Crystal & Space group & Method & Mean nearest-neighbour (NN) distance of cesium for a coordination number of 10 [angstrom] \\
\hline
CsKFeGeTe$_4$ & I222 & r2SCAN meta-GGA & 3.781 \\